Simulation summary

- trigonal MgMnSbO6 (P-31c): r2SCAN+U bare plasma frequency ω_pl 1.30 eV, Fermi velocity v_F (rms) 1.15 ×10⁵ m/s, product of electrical resistivity ρ and carrier mean free path λ 37.1 ×10⁻¹⁶ Ω m², lowest free-carrier plasma energy 1.01 eV, maximum Drude plasma frequency 1.74 eV, product of bulk resistivity and mean free path (ρ_0λ) along the optimal axis 21.3 ×10⁻¹⁶ Ω m²
- rhombohedral La2CSe (R-3m): DFT (r2SCAN) bare plasma frequency ω_pl 0.34 eV, Fermi velocity v_F (rms) 2.15 ×10⁵ m/s, lowest free-carrier plasma energy 0.32 eV, maximum Drude plasma frequency 0.34 eV
- tetragonal FeNi9Al2 (P4/mmm): DFT (r2SCAN) bare plasma frequency ω_pl 4.10 eV, Fermi velocity v_F (rms) 4.01 ×10⁵ m/s, product of electrical resistivity ρ and carrier mean free path λ 14.4 ×10⁻¹⁶ Ω m², lowest free-carrier plasma energy 3.68 eV, maximum Drude plasma frequency 4.29 eV, product of bulk resistivity and mean free path (ρ_0λ) along the optimal axis 13.3 ×10⁻¹⁶ Ω m²
- Sc2Pt2Au (P4/mbm): DFT (r2SCAN) bare plasma frequency ω_pl 4.56 eV, Fermi velocity v_F (rms) 4.87 ×10⁵ m/s, product of electrical resistivity ρ and carrier mean free path λ 13.1 ×10⁻¹⁶ Ω m², lowest free-carrier plasma energy 4.17 eV, maximum Drude plasma frequency 5.24 eV, product of bulk resistivity and mean free path (ρ_0λ) along the optimal axis 10.6 ×10⁻¹⁶ Ω m²
- Sr5Au2In (I4/mcm): DFT (r2SCAN) bare plasma frequency ω_pl 2.18 eV, Fermi velocity v_F (rms) 3.26 ×10⁵ m/s, product of electrical resistivity ρ and carrier mean free path λ 36.2 ×10⁻¹⁶ Ω m², lowest free-carrier plasma energy 1.97 eV, maximum Drude plasma frequency 2.28 eV, product of bulk resistivity and mean free path (ρ_0λ) along the optimal axis 33.4 ×10⁻¹⁶ Ω m²
- monoclinic Ca2PtP2 (C2/m): DFT (r2SCAN) bare plasma frequency ω_pl 2.96 eV, Fermi velocity v_F (rms) 5.13 ×10⁵ m/s, product of electrical resistivity ρ and carrier mean free path λ 31.1 ×10⁻¹⁶ Ω m², lowest free-carrier plasma energy 0.98 eV, maximum Drude plasma frequency 4.64 eV, product of bulk resistivity and mean free path (ρ_0λ) along the optimal axis 13.7 ×10⁻¹⁶ Ω m²
- hexagonal MgCo6SbAs3 (P-6m2): DFT (r2SCAN) bare plasma frequency ω_pl 1.45 eV, Fermi velocity v_F (rms) 1.86 ×10⁵ m/s, product of electrical resistivity ρ and carrier mean free path λ 49.0 ×10⁻¹⁶ Ω m², lowest free-carrier plasma energy 0.86 eV, maximum Drude plasma frequency 2.20 eV, product of bulk resistivity and mean free path (ρ_0λ) along the optimal axis 23.8 ×10⁻¹⁶ Ω m²
- monoclinic YScC (P21/m): r2SCAN+rVV10 bare plasma frequency ω_pl 2.45 eV, Fermi velocity v_F (rms) 3.32 ×10⁵ m/s, product of electrical resistivity ρ and carrier mean free path λ 27.5 ×10⁻¹⁶ Ω m², lowest free-carrier plasma energy 1.62 eV, maximum Drude plasma frequency 2.80 eV, product of bulk resistivity and mean free path (ρ_0λ) along the optimal axis 21.2 ×10⁻¹⁶ Ω m²
- orthorhombic RhAsO4 (Cmmm): DFT (r2SCAN) bare plasma frequency ω_pl 1.10 eV, Fermi velocity v_F (rms) 2.47 ×10⁵ m/s, product of electrical resistivity ρ and carrier mean free path λ 116 ×10⁻¹⁶ Ω m², lowest free-carrier plasma energy 0.95 eV, maximum Drude plasma frequency 1.22 eV, product of bulk resistivity and mean free path (ρ_0λ) along the optimal axis 98.8 ×10⁻¹⁶ Ω m²
- tetragonal Pd4AgAl (P4/mmm): DFT (r2SCAN) bare plasma frequency ω_pl 6.43 eV, Fermi velocity v_F (rms) 7.62 ×10⁵ m/s, product of electrical resistivity ρ and carrier mean free path λ 9.69 ×10⁻¹⁶ Ω m², lowest free-carrier plasma energy 6.17 eV, maximum Drude plasma frequency 6.56 eV, product of bulk resistivity and mean free path (ρ_0λ) along the optimal axis 8.63 ×10⁻¹⁶ Ω m²
- NiZn2 (P4/mmm): DFT (r2SCAN) bare plasma frequency ω_pl 6.77 eV, Fermi velocity v_F (rms) 8.95 ×10⁵ m/s, product of electrical resistivity ρ and carrier mean free path λ 9.96 ×10⁻¹⁶ Ω m², lowest free-carrier plasma energy 5.49 eV, maximum Drude plasma frequency 7.33 eV, product of bulk resistivity and mean free path (ρ_0λ) along the optimal axis 8.50 ×10⁻¹⁶ Ω m²
- tetragonal VFe2Ir (P4/mmm): DFT (r2SCAN) bare plasma frequency ω_pl 4.85 eV, Fermi velocity v_F (rms) 4.20 ×10⁵ m/s, product of electrical resistivity ρ and carrier mean free path λ 9.59 ×10⁻¹⁶ Ω m², lowest free-carrier plasma energy 4.78 eV, maximum Drude plasma frequency 5.00 eV, product of bulk resistivity and mean free path (ρ_0λ) along the optimal axis 9.42 ×10⁻¹⁶ Ω m²
- monoclinic Co2Ni2Pt (C2/m): DFT (r2SCAN) bare plasma frequency ω_pl 6.03 eV, Fermi velocity v_F (rms) 4.11 ×10⁵ m/s, product of electrical resistivity ρ and carrier mean free path λ 7.50 ×10⁻¹⁶ Ω m², lowest free-carrier plasma energy 5.88 eV, maximum Drude plasma frequency 6.18 eV, product of bulk resistivity and mean free path (ρ_0λ) along the optimal axis 7.10 ×10⁻¹⁶ Ω m²
- tetragonal Ca5Au3 (I4/mcm): DFT (r2SCAN) bare plasma frequency ω_pl 2.92 eV, Fermi velocity v_F (rms) 4.06 ×10⁵ m/s, product of electrical resistivity ρ and carrier mean free path λ 24.8 ×10⁻¹⁶ Ω m², lowest free-carrier plasma energy 2.80 eV, maximum Drude plasma frequency 2.98 eV, product of bulk resistivity and mean free path (ρ_0λ) along the optimal axis 24.1 ×10⁻¹⁶ Ω m²
- cubic PtPS (P213): DFT (r2SCAN) bare plasma frequency ω_pl 2.67 eV, Fermi velocity v_F (rms) 4.03 ×10⁵ m/s, product of electrical resistivity ρ and carrier mean free path λ 30.3 ×10⁻¹⁶ Ω m²
- trigonal Ba2Au12Ga7 (P-3): DFT (r2SCAN) bare plasma frequency ω_pl 3.64 eV, Fermi velocity v_F (rms) 5.12 ×10⁵ m/s, product of electrical resistivity ρ and carrier mean free path λ 20.5 ×10⁻¹⁶ Ω m², lowest free-carrier plasma energy 3.31 eV, maximum Drude plasma frequency 4.22 eV, product of bulk resistivity and mean free path (ρ_0λ) along the optimal axis 16.0 ×10⁻¹⁶ Ω m²